Computed values

r2SCAN predicts that the (001) face of PPtS [P2$_{1}$3] (8.7 Å film) has an average DOS within approximately ±0.2 eV of the Fermi level of 0.349 states/eV per atom.